Computed values

- HF* → F* + H* on F-precovered Rh(111) (11.9 F atoms/nm²), supercell area of 1.01 nm²: optB88-vdW//rev-vdW-DF2 (remark: the same calculation in rev-vdW-DF2 missed its lab check on clean surfaces' barriers; the barrier may be too high, as the path starts above the reactants' lowest state; a lower path, on which other bonds change too, may exist; only an estimate, as no saddle converged) reverse activation barrier from the separately adsorbed products 0.23 eV, energy of the transition state relative to the gas-phase reactant 1.95 eV
- gaseous Te(SiMe3), name: (trimethylsilyl)tellurium: binary-encounter-Bethe (BEB) theory on G0W0 levels//ωB97X-D3(BJ) (remark: not checked against measurements) electron energy at the peak of the ionization cross section 60 eV